Simulation summary

Formula & Space group & Case & Functional & Remark & Result & lab value \\
\hline
(100)-oriented Mn$_2$Fe$_5$GaN$_8$ surface & I4/mmm & - & r2SCAN & - & work function 5.04 eV & - \\
LiBe$_4$P$_3$ & I-4m2 & - & AFQMC on cohesion (against r²SCAN) & - & correction by AFQMC to the cohesive energy -0.07 eV per atom & - \\
monoclinic silver orthovanadate & - & - & r2SCAN & - & theoretical band gap 1.16 eV & - \\
ScZrS$_2$ & P6$_3$/mmc & - & r²SCAN+rVV10 & - & net moment 0.00 μB per atom & - \\
Sn4As2Se & C2/m & - & r²SCAN+rVV10 & - & net moment 0.00 μB per atom & - \\
YOsO4 & P21/c & - & HSE06 & - & volume 12.1 Å³ per atom & - \\
Al2NbO5 & P21/c & - & r2SCAN & - & largest atomic moment 0.43 μB; magnetisation 0.00 T; lead of parallel spins over the best other order -15 meV per magnetic atom & - \\
Cu$_2$CdMn(AsO$_4$)$_2$ & C2/m & - & r²SCAN+U & - & energy of formation -1.39 eV per atom & - \\
CoPd5Si2 & P-1 & - & r2SCAN & the magnetic order is undecided & net moment 0.21 μB per atom & - \\
Ag$_2$Ge$_2$RuS$_5$ & Cc & - & r²SCAN+rVV10 & - & volume 19.3 Å³ per atom & - \\
Co$_7$Ge$_3$ & C2/m & - & r²SCAN+DMFT at 600 K with a fixed double counting & - & magnetic ions' share of the states at the poorer edge of the gap by DMFT, taken as 0 if there is no gap or a wide band sets it 0.00 % & - \\
Mg$_3$VN$_2$Se$_2$ & P2$_1$/c & - & r²SCAN+rVV10 & the magnetic order is undecided & largest atomic moment 1.25 μB; magnetisation 0.09 T; size of the spin polarisation at Fermi level 94 %; lead of parallel spins over the best other order 0.0 meV per magnetic atom & - \\
TlFeO3 & P63/mmc & - & HSE06 & - & theoretical least direct gap 2.56 eV & - \\
Zn$_2$SnSbAsTe & P3m1 & - & r²SCAN+rVV10 & - & volume 28.2 Å³ per atom & - \\
LaTiN2 & P4/nmm & double counting: following, bands: pbesol, kelvin: 600 & PBEsol+DMFT at 600 K, paramagnetic & - & paramagnet's gap by DMFT 0.0 eV; mass enhancement by DMFT 1.05; electronic heat capacity coefficient γ by DMFT, per formula unit 2.7 mJ/(mol K²); paramagnet's largest lasting local moment along one axis by DMFT 0.08 μB; largest instantaneous local moment along one axis by DMFT 1.35 μB & - \\
MnSnAs2 & I-42d & - & r²SCAN+rVV10 & - & theoretical band gap 1.08 eV & - \\
PdO$_2$ (palladium dioxide) & P4$_2$/mnm & non-spin-polarized & r2SCAN & - & density 7.16 g/cm³; cohesive energy 3.66 eV/atom; states at Fermi level 0.671 per eV per atom & PdO2 (rutile, P42/mnm): density = 7.44 g/cm³ (powder, pycnometric) \\
NdMnN$_2$ & Pmmn & - & r2SCAN & - & volume 12.9 Å³ per atom & - \\
La3Hf4N3 & R-3m & - & r2SCAN & - & energy of formation -1.05 eV per atom & - \\
Bi$_2$NbO$_5$ & P2/c & - & r²SCAN+rVV10 & - & energy of formation -2.02 eV per atom & - \\
Y$_3$MnO$_6$ & Cmc2$_1$ & - & PET-OMat, harmonic, on a structure that the potential relaxed and DFT didn't & - & lowest optical phonon at Γ (negative if imaginary) by a learned potential 82 cm⁻¹; highest phonon at Γ without the LO shift by a learned potential 609 cm⁻¹; lowest phonon among the waves that double the cell (negative if imaginary) by a learned potential 32 cm⁻¹; most imaginary phonon (negative, or 0 if there is none) by a learned potential 0 cm⁻¹; top of the phonon spectrum by a learned potential 634 cm⁻¹; mean phonon frequency by a learned potential 303 cm⁻¹ & - \\
SnW$_2$Se$_6$ & P312 & - & r²SCAN+rVV10 & - & density 7.72 g/cm³; energy above competing phases 6 meV/atom; cohesive energy 4.60 eV/atom; states at Fermi level 0.03 per eV per atom & - \\
La$_5$AsP$_3$ & Cm & - & HSE06 & - & energy of formation -1.59 eV per atom & - \\
Cs$_3$Cd$_2$NbS$_6$ & C2/c & - & r²SCAN+rVV10 & - & theoretical band gap 1.95 eV & - \\
BaZnAs$_2$O$_5$ & P3$_2$21 & - & r2SCAN & - & theoretical band gap 3.86 eV & - \\
NiMn$_2$Te$_4$ & P2$_1$/c & - & HSE06 & - & theoretical band gap 1.67 eV & - \\
InTa$_3$N$_6$ & P2$_1$/m & - & r2SCAN & - & net moment 0.00 μB per atom & - \\
ZrGe$_2$N$_4$ & R-3 & - & r2SCAN & - & density 5.14 g/cm³; cohesive energy 5.28 eV/atom & - \\
Rh2SbTe6 & P-3m1 & - & r²SCAN+rVV10 & - & net moment 0.00 μB per atom & - \\
KFeO$_2$ (potassium ferrite) & P31c & (11-20) surface plane & r2SCAN & - & surface energy 0.69 J/m² & - \\
Mn$_2$SiO$_5$ & C2/c & - & r2SCAN & - & net moment 0.00 μB per atom & - \\
Sn2Sb2Te5 & P-3m1 & - & r²SCAN+rVV10 & - & density 6.30 g/cm³; energy above competing phases 17 meV/atom; cohesive energy 2.94 eV/atom; states at Fermi level 0.07 per eV per atom & - \\